Q: What does r²SCAN give for Mg2Pd3Au3 [Pmmm]?
A: The modulus of elasticity in shear is 55.1 GPa, the modulus of elasticity is 146 GPa, the Poisson's ratio ν is 0.33, the crystal density is 12.4 g cm⁻³, the bulk modulus is 140 GPa and the universal anisotropy index A^U is 0.75.

Task: estimate the r2SCAN+rVV10 shifted to the HSE06 gap result for K2YAcSe4 [P2/m].
Answer: long-wavelength refractive index 2.22, electronic contribution to the dielectric constant 4.93, refractive index at a wavelength of 589 nm 2.35, long-wavelength refractive-index anisotropy 0.116, birefringence Δn at 589 nm 0.156 and Abbe number 12

Q: What does r²SCAN give for W2N3 [P3_1]?
A: The average Bader charge of W is 2.07 e and the average Bader charge of N is -1.38 e.

Q: What does r²SCAN give for BaCu5P3 [Cmcm]?
A: The interband part of Im ε(ω) at a photon energy of 3 eV is 13 and the interband part of Im ε(ω) at a photon energy of 5 eV is 8.3.

Task: estimate the HSE result for EuB2C2 [I4/mcm].
Answer: calculated bandgap energy 0.2 eV

Task: estimate the r2SCAN shifted to the HSE06 gap result for Mg3(BO3)(OH)3 [P6_3/m].
Answer: ordinary index n_o at 589 nm (E ⊥ c) 1.61 and refractive index at 589 nm for light polarized along c 1.58

Q: What does r²SCAN give for MnGe2 [C2/m]?
A: The average Bader charge of Mn is 0.40 e and the average Bader charge of Ge is -0.20 e.

Q: What does r²SCAN give for BaAg2O3 [Pmmn]?
A: The orbital-resolved DOS at E_F for Ag 4d (eV⁻¹ per Ag atom) is 0.28, the orbital-resolved DOS at E_F for Ba 5d (eV⁻¹ per Ba atom) is 0.026 and the orbital-resolved DOS at E_F for O 2p (eV⁻¹ per O atom) is 0.27.

Q: What does r²SCAN give for YCuZnAl [F-43m]?
A: The d_NN(Cu–Al) is 2.82 Å and the d_NN(Y–Zn) is 2.82 Å.

Task: estimate the r²SCAN result for Ni9AlAs2 [P4/mmm].
Answer: real part ε_1 of the complex permittivity for 633 nm light -17 and imaginary part of the dielectric constant at a wavelength of 633 nm 29

Q: What does r2SCAN+rVV10 give for Al4(P2S6)3 [C2]?
A: The modulus of elasticity in shear is 21.8 GPa, the modulus of elasticity is 53.7 GPa, the Poisson's ratio ν is 0.23, the crystal density is 2.52 g cm⁻³, the bulk modulus is 26.1 GPa and the universal anisotropy index A^U is 5.6.

Q: What does r²SCAN give for Y8CSe3S4 [R-3m]?
A: The R at λ = 450 nm is 22 %, the R at λ = 550 nm is 29 %, the R at λ = 633 nm is 47 % and the R at λ = 650 nm is 50 %.

Task: estimate the r2SCAN+rVV10 result for GeSbCl [P2/m].
Answer: electron effective mass m_e* along the b direction 0.18 mₑ, conduction-band effective mass at 7° from the a axis 0.24 mₑ and electron effective mass along a direction 7° from the reciprocal axis c* 1.4 mₑ

Task: estimate the r²SCAN result for BaAu4Ge12 [Im-3].
Answer: interband part of Im ε(ω) at a photon energy of 0.5 eV 58, interband part of Im ε(ω) at a photon energy of 0.75 eV 50, interband part of Im ε(ω) at a photon energy of 1 eV 50, interband part of Im ε(ω) at a photon energy of 1.25 eV 32, interband part of Im ε(ω) at a photon energy of 1.5 eV 36 and interband part of Im ε(ω) at a photon energy of 2 eV 35

Task: estimate the r2SCAN+U+rVV10 result for MnC6O6N2H6S2F6 [P-1].
Answer: valence band effective density of states N_v at room temperature 5.5e+20 cm⁻³, energy separation to the next valence band of the same spin 0.06 eV and ΔE to VB top of opposite spin 1.26 eV

Task: estimate the r2SCAN+SOC result for InPS4 [C2/m].
Answer: spin splitting of the valence band 0.00 meV, coefficient α of the SOC-induced valence-band spin splitting 0.00 eV Å, spin-splitting energy ΔE (CB) 0.00 meV and CB spin-splitting coefficient α 0.00 eV Å

Task: estimate the r2SCAN+rVV10 result for Pb3CrO6 [Cmc2_1].
Answer: electric field gradient V_zz at Cr -1.24 ×10²¹ V/m², Cr-site field-gradient asymmetry parameter 0.38, size of the Cr NMR quadrupolar coupling C_Q 4.49 MHz and highest ν_NQR(Cr) 2.30 MHz

Task: estimate the r²SCAN result for HfRh3Al2 [P4/mmm].
Answer: interband part of Im ε(ω) at a photon energy of 0.5 eV 22, interband part of Im ε(ω) at a photon energy of 0.75 eV 21, interband part of Im ε(ω) at a photon energy of 1 eV 22, interband part of Im ε(ω) at a photon energy of 1.25 eV 22, interband part of Im ε(ω) at a photon energy of 1.5 eV 23 and interband part of Im ε(ω) at a photon energy of 2 eV 20

Task: estimate the r2SCAN+U+rVV10 result for RbMnI2Br [I4cm].
Answer: energy separation to the next valence band of the same spin 0.03 eV

Task: estimate the r²SCAN result for CuSnF6 [P-1].
Answer: modulus of the Cu atomic spin moment with SO coupling 0.80 μB

Q: What does r2SCAN+rVV10 give for AgGeO3 [Pmma]?
A: The CBM effective mass is 1.70 mₑ.

Q: What does r2SCAN+rVV10 give for C16H15CdClN2O2S [P-1]?
A: The d_NN(Cd–O) is 2.22 Å and the d_NN(H–Cl) is 2.48 Å.

Task: estimate the r²SCAN result for MgAm2(BO3)2 [C2/m].
Answer: CBM effective mass 1.00 mₑ

Q: What does r²SCAN give for Cs2AlPu3O12 [R-3m]?
A: The magnetization is 0.12 T.